Formula  Space group  Case  Functional  Remark  Result
reaction AlH2(Me-amd)* → AlH(Me-amd)* + H* on Al/Cu-terminated η2-CuAl(001) (axes b < c < a)  -  Me-amd: N,N'-dimethylacetamidinate  r2SCAN+rVV10//rev-vdW-DF2  this method puts whole depositions too far uphill  surface reaction energy ΔE, each adsorbate in its own cell -0.11 eV
(0001) surface of fluorinated α-Al<sub>2</sub>O<sub>3</sub>, 15.3 F atoms/nm²  -  ligand transfer F* + AlCl2(CH3) → Cl* + AlFCl(CH3), which hands Cl to a top Al atom (originally bonded to 3 O and 3 F), periodic surface cell, 1.37 nm² in area  transition-state theory on HSE06-D3(BJ)//r2SCAN+rVV10  r2SCAN+rVV10 missed its lab check on barriers; a surface atom is also pulled from its site; the products lie above the transition state  log10 of the pseudo-first-order rate constant in s⁻¹ per free site, from the gas at 1 Torr and 150 °C -13.1; log10 of the pseudo-first-order rate constant in s⁻¹ per free site, from the gas at 1 Torr and 250 °C -10.5; log10 of the pseudo-first-order rate constant in s⁻¹ per free site, from the gas at 1 Torr and 350 °C -8.7; log10 k (k in s⁻¹) at 150 °C, starting from the adsorbed state -6.5; log10 k (k in s⁻¹) at 250 °C, starting from the adsorbed state -3.0; log10 k (k in s⁻¹) at 350 °C, starting from the adsorbed state -0.6
single Co atom adsorbed on the Ta(110) surface at a biaxial tensile strain of 1.5%  -  -  r2SCAN+rVV10  functionals disagree on its spin  minimum adatom–Ta distance in the ground-state adsorption geometry 2.45 Å; z<sub>ad</sub> − z<sub>top</sub>(clean) at the lowest-energy site 1.66 Å; atoms-in-molecules (AIM) charge at the lowest-energy site -0.60 e; magnitude of the adatom's Hirshfeld magnetic moment (spin only) at the lowest-energy site 1.70 Bohr magnetons
CoSi2  Fm-3m  randomly placed Co atoms on Si sites, 12.1 per 100 lattice sites, or 18% of the Si sites, begun with parallel moments, atoms at rest, averaged over directions, two spin channels in parallel  PBEsol + Kubo-Greenwood  spin mixing could raise it  ρ<sub>res</sub> 175 μΩ-cm; ratio of residual resistivity ρ<sub>0</sub> to defect content 14 μΩ cm per % of sites
gas-phase abstraction Hf(N(CH3)2)3Cp + CH3 → Hf(CH3NCH2)(N(CH3)2)2Cp + CH4  -  -  ωB97M-V//ωB97X-D3(BJ)  this method missed its lab check on transition metals' reaction enthalpies  enthalpy change of the reaction at 298 K -72.5 kJ/mol; reaction free energy ΔG at 100 °C and 1 bar -67.1 kJ/mol; reaction free energy ΔG at 200 °C and 1 bar -66.1 kJ/mol; reaction free energy ΔG at 300 °C and 1 bar -65.0 kJ/mol; reaction free energy ΔG at 400 °C and 1 bar -63.9 kJ/mol
Ruddlesden-Popper Sr5Ti4O13 with 1 La for Sr and 1 Al for Ti in 2 formula units  -  lowest arrangement found, stress-free, space group C2  r2SCAN+rVV10  not checked against measurements  La-site ECoN 11.1; max. La displacement from ideal site 0.13 Å; mean bond distance around Ti 1.949 Å; shortest bond distance involving titanium 1.884 Å; Ti-site ECoN 6; max. Ti displacement from ideal site 0.07 Å
(0001)-oriented beta-Si<sub>3</sub>N<sub>4</sub> with surface concentrations of 6.0 NH<sub>2</sub>/nm2 and 6.0 NH/nm2  -  reaction N-Ti(NH2)2(NMe2)* + NH3 → N-Ti(NH2)3* + HNMe2 (co-reactant's ligand exchange; following N-H* + Ti(NMe2)4 → N-Ti(NMe2)3* + HNMe2 and then N-Ti(NMe2)3* + NH3 → N-Ti(NH2)(NMe2)2* + HNMe2 and then N-Ti(NH2)(NMe2)2* + NH3 → N-Ti(NH2)2(NMe2)* + HNMe2; the grafted Ti is bonded to one NH of the surface), simulation box cross-sectional area: 1.50 nm2  transition-state theory on RPBE//r2SCAN+rVV10  r2SCAN+rVV10 missed its lab check on barriers  log_10 r for barrier crossing from the gas phase (r in s⁻¹ per unoccupied site, p = 1 Torr, T = 100 °C) -13.8; log_10 r for barrier crossing from the gas phase (r in s⁻¹ per unoccupied site, p = 1 Torr, T = 200 °C) -10.4; log_10 r for barrier crossing from the gas phase (r in s⁻¹ per unoccupied site, p = 1 Torr, T = 300 °C) -8.2; log_10 r for barrier crossing from the gas phase (r in s⁻¹ per unoccupied site, p = 1 Torr, T = 400 °C) -6.6
MoOCl<sub>4</sub>(a) → MoOCl<sub>3</sub>(a) + Cl(a) on the Mo(321) surface with a preadsorbed chlorine density of 7.2 atoms/nm²  -  slab area 1.11 × 10⁻¹⁴ cm² per cell  harmonic transition-state theory on RPBE//rev-vdW-DF2  an adsorbed state may be short-lived; it may split as it lands; the saddle has no imaginary mode on a rigid slab; the layer rearranges into a higher form than its reference, and a lower one may exist; may be too fast, as any rise to the separated fragments isn't counted; the reactant is unbound in this method, so this means little  log₁₀ of the forward rate constant k<sub>f</sub> (s⁻¹) at 200 °C 11.2; log₁₀ of the forward rate constant k<sub>f</sub> (s⁻¹) at 300 °C 11.6; log₁₀ of the forward rate constant k<sub>f</sub> (s⁻¹) at 400 °C 11.8
pristine Co(0001)  -  C atom (in C2H6Al; bonded to 3 H and Al; C-Al 1.95 Å) of the adsorbed product of the step AlHMe2 → AlMe2* + H*, surface concentration Γ = 1.19 nm⁻²  RPBE ΔSCF on r2SCAN+rVV10 geometries  its lab check passed, but had no case like this; the product may have lower forms  C 1s BE (vs. E<sub>F</sub>, one-point calibration to experiment) 283.30 eV
monoclinic ZrO<sub>2</sub>, space group P21/c, with Mg on 6.25% and Ta on 12.5% of cation sites  -  σ = 0, single SQS configuration, Zr<sub>26</sub>Ta<sub>4</sub>Mg<sub>2</sub>O<sub>64</sub>  DFT-r2SCAN  not checked against measurements  ε<sub>∞</sub> (mean) 4.84
gaseous VCl3(NHtBu)  -  name: (tert-butylamido)trichlorovanadium  ωB97X-D3(BJ)  -  zero-point energy E<sub>ZP</sub> 3.904 eV
a-GaZnO (Ga:Zn = 5:1)  -  Ga atom (bonded to 4 O; 2.94 Å from the defect) at an O vacancy with one H 2.4 Å away (charge -1; as H on metal; the missing O was bonded to 2 Ga and 1 Zn; the metals nearest to the vacant site are Ga at 1.5 Å, Zn at 1.7 Å, Ga at 2.1 Å, Ga at 2.6 Å and Ga at 2.9 Å)  HSE06 on r2SCAN geometries  such values missed their lab check; a learned potential made the glass; metals trap two of the electrons  ⁷¹Ga QCC (C_Q) -21.6 MHz